First-principles data

Y-Ni-Ga compound YNiGa (space group Pnma, no. 62), neutral Ni_Y defect, 24-atom supercell by mTASK → electronic density of states near the Fermi level (within about 0.4 eV) 0.563 states/eV per atom
Cs2GeBr5I (space group I4mm) by DFT (LDA) → hole effective mass (harmonic mean over directions) 0.879 m₀
Sc-Ir compound Sc4Ir3 (space group R-3m, no. 166), Ti_Sc defect (7-fold site), 1 in every 16 substituted by r²SCAN+SOC → electronic density of states near the Fermi level (within about 0.4 eV) 0.494 states/eV per atom
Zr-Ru-Pd-Ga compound ZrRuPdGa (space group I-4m2, no. 119), neutral Ru_Ga defect, 32-atom supercell by HISS → electronic density of states near the Fermi level (within about 0.4 eV) 0.278 states/eV per atom
half-Heusler SnPtMg by mBEEF → electronic density of states near the Fermi level (within about 0.4 eV) 0.415 states/eV per atom
ScPtGa (space group P-6m2), neutral Ga vacancy, 36-atom cell by DFT (r2SCAN) (remark: doubtful: the cells may differ in a second way, such as a distortion that only some of them made, so their differences needn't come from the stated change) → largest displacement of a host atom 0.411 angstrom
Ga6AlAs4Sb3 (space group P1), P substituting for As (site 2 of 4), 1 in 8 by DFT (r2SCAN) → unit cell dimension a 4.145 angstrom, length of lattice vector b 7.160 angstrom, unit cell dimension c 12.41 angstrom, average of the 4 shortest interatomic distances from the doping site 2.411 angstrom, per-atom volume change ΔV/V0 -0.832 %
Ni-Zn-Ga compound NiZnGa (space group P42/mmc, no. 131), Fe_Ni defect, dopant: Fe, 25% by hybrid DFT (HSE06) → electronic density of states near the Fermi level (within about 0.4 eV) 0.268 states/eV per atom
Sr-Al compound SrAl2 (space group P6/mmm, no. 191), (11-20) surface plane, 9.3 Å slab by DFT (PBEsol) → calculated electronic band gap 0.00 eV
ZrSnPt3Se10 (space group P3m1) by GFN1-xTB (tight binding) → electronic density of states near the Fermi level (within about 0.4 eV) 0.443 states/eV per atom
TiVCrMn (space group F-43m), neutral Cr-on-V antisite, 32-atom cell, from the pure elements by DFT (r2SCAN) → E_form 0.46 eV
La3PSe2 (space group C2/m, no. 12), neutral Vac_Se defect (site 2 of 3), 36-atom supercell by DFT (r2SCAN) → average displacement of first-nearest-neighbor atoms away from the defect site 0.015 angstrom, largest displacement of a host atom 0.020 angstrom
Ca-Ag compound Ca2Ag (space group Pnma, no. 62), (110) surface plane, 7.1 Å slab by PET-OMAD-S (machine-learned potential) → E_surf 0.62 J m-2
Y-Sc-Ag-Zn compound YScAgZn (space group F-43m, no. 216), (110) surface plane, 7.3 Å slab by DFT (r2SCAN) → E_surf 1.21 J m-2
Y2PTe (space group R-3m, no. 166), neutral Y_i defect, 28-atom supercell by DFT (LDA) → electronic density of states near the Fermi level (within about 0.4 eV) 0.427 states/eV per atom
orthorhombic SrSnO3 (space group Pnma), Sc substituting for Sr, 1 in 8 by DFT (r2SCAN) → unit cell dimension a 5.767 angstrom, length of lattice vector b 8.072 angstrom, unit cell dimension c 5.689 angstrom, average of the 8 shortest interatomic distances from the doping site 2.437 angstrom, per-atom volume change ΔV/V0 -0.107 %
Rb2TiBr2Cl4 (space group I4/mmm) by DFT (PBEsol) (remark: doubtful) → conduction-band effective mass 1.95 m₀
Fe-Co-Pt-Ni compound Fe4Co3PtNi2 (space group Amm2, no. 38), (010) surface plane, 7.2 Å slab by DFT (r2SCAN) → magnetic moment 1.91 μ_B/atom
ordered W0.25Mo0.75S0.75Te1.25 (space group Pm, no. 6), neutral S_Te defect (site 2 of 5), 24-atom supercell by hybrid DFT (HSE06) → calculated widest band gap in the vicinity of the Fermi level 0.900 eV, calculated occupied-unoccupied gap 0.900 eV
Sn2Hf3S3Se7 (space group P3m1, no. 156), neutral Vac_Se defect (site 5 of 7), pure-element reservoirs, 45-atom supercell by r²SCAN+D3(BJ) → E_form 1.55 eV
ZrTaC2 (space group P4/nmm) by PET-MAD-S 1.6 (machine-learned potential) → formation enthalpy -0.89 eV per atom
GeSi8C (space group R3m), (11-20) surface, 7.4 Å film by DFT (r2SCAN) → work function Φ 5.11 eV
Sc-Pd-Al compound Sc5Pd4Al (space group P4/mmm, no. 123) by MACE-MPA-0 (machine-learned potential) → formation enthalpy -0.81 eV per atom
ordered AgZnAl0.5Ga0.5Se3 (space group P1, no. 1) by DFT (PBEsol) → S-wave velocity of the polycrystalline material 2.004 km/s, ΘD (elastic) 233.6 K